Simulation summary

[r2SCAN+SOC] hexagonal YCuZn (10-10) surface in P-62m, d_slab = 12.2 Å: work function φ = 3.2 eV
[vdW-DF-cx] MnFePtNi3 in P4mm, (110) surface, 7.4 Å film: work function φ = 4.6 eV
[DFT (PBEsol)] HfVS2Se2, Vac(V)^{0} in a sheet, supercell of 36 atoms (remark: doubtful): work function φ = 5.7 eV
[vdW-DF3-opt1] rhombohedral Zr2Ti2C3N (11-20) surface in R-3m, d_slab = 7.9 Å: work function φ = 3.8 eV
[DFT (PBEsol)] tetragonal CaRuNiGa2 (100) surface in I-4m2, d_slab = 6.2 Å: work function φ = 4.0 eV
[DFT (PBEsol)] FeGe2, film with its surfaces parallel to the (100) planes, thickness ≈ 9 Å, Pb substituted for the outermost Ge: work function φ = 3.9 eV
[r2SCAN+SOC] rhombohedral LaAg2Zn (11-20) surface in R-3m, d_slab = 9.1 Å: work function φ = 3.6 eV
[hybrid DFT (HSE06)] orthorhombic NbW3Mo8 (010) surface in Cmmm, d_slab = 14.1 Å: work function φ = 4.1 eV
[r2SCAN+rVV10] Cr3Rh4 in I4/mmm, (100) surface, 6.6 Å film (remark: doubtful: the cells may be in different spin or electronic states, so their differences needn't come from the stated change): work function φ = 4.3 eV
[WC] orthorhombic Nb2CuSi2 (100) surface in Immm, d_slab = 3.7 Å: work function φ = 4.0 eV
[DFT-LDA] tetragonal ZrCd (110) surface in P4/nmm, d_slab = 8.7 Å: work function φ = 4.0 eV
[DFT (r2SCAN)] Sc4O in Cmce, (110) surface, 5.6 Å film: work function φ = 3.0 eV
[DFT-LDA] tetragonal V5Cr4 (110) surface in I4/mmm, d_slab = 12.3 Å: work function φ = 4.7 eV
[DFT (r2SCAN)] TaNb4Si3 in I4/mcm, (101) surface, 9.0 Å film: work function φ = 4.0 eV
[DFT (r2SCAN)] TbPd2Ge2 in I4/mmm, (100) surface, 4.2 Å film: work function φ = 4.4 eV
[hybrid DFT (HSE06)] triclinic Ti4Nb2Mo (001) surface in P-1, d_slab = 18.1 Å: work function φ = 3.8 eV
[r2SCAN+SOC] monoclinic Sc2RhGeSi (010) surface in C2/m, d_slab = 8.0 Å: work function φ = 4.1 eV
[hybrid DFT (HSE06)] hexagonal LaIrZn (11-20) surface in P-6m2, d_slab = 8.6 Å: work function φ = 3.2 eV
[r2SCAN+rVV10] K2MgCoH6 in P-3m1, (11-20) surface, 11.5 Å film: work function φ = 2.6 eV
[BEEF-vdW] trigonal SrCaSi4 (11-20) surface in P-3m1, d_slab = 7.8 Å: work function φ = 3.7 eV
[hybrid DFT (HSE06)] HfN, film with its surfaces parallel to the (11-20) planes, thickness ≈ 8 Å, Ti substituted for the outermost Hf: work function φ = 3.3 eV
[r2SCAN+rVV10] hexagonal HfAuIn (11-20) surface in P-6m2, d_slab = 7.0 Å: work function φ = 4.5 eV
[DFT (PBEsol)] tetragonal Sc3HfCu2 (110) surface in P4mm, d_slab = 6.7 Å: work function φ = 3.4 eV
[TASK] tetragonal NbSiSb (100) surface in P4/nmm, d_slab = 9.1 Å: work function φ = 4.0 eV
[hybrid DFT (HSE06)] tetragonal YRhBi2 (100) surface in P4/nmm, d_slab = 9.0 Å (remark: doubtful): work function φ = 3.9 eV
[DFT (r2SCAN)] tetragonal AuAl (101) surface in I4/mcm, d_slab = 10.5 Å: work function φ = 4.2 eV
[AM05] tetragonal NiCu2Al (100) surface in I4/mmm, d_slab = 7.0 Å: work function φ = 4.2 eV
[r2SCAN+SOC] tetragonal CaPt2AlSi (100) surface in P4/nmm, d_slab = 8.3 Å: work function φ = 4.0 eV
[hybrid DFT (HSE06)] Ta2NbP3, (10-10) film, about 10 Å thick ({11-20} on the underlying hexagonal axes): work function φ = 4.0 eV
[DFT (r2SCAN)] tetragonal DyRh2Si2 (100) surface in I4/mmm, d_slab = 4.0 Å: work function φ = 4.2 eV
[MVS] MoSi2-type Au2Al (100) surface, d_slab = 10.0 Å: work function φ = 4.5 eV
[rVV10] UB12 in Fm-3m, (001) surface, 3.7 Å film: work function φ = 5.0 eV [expt.: UB12 (Fm-3m): work function = 2.96 eV (298 K)]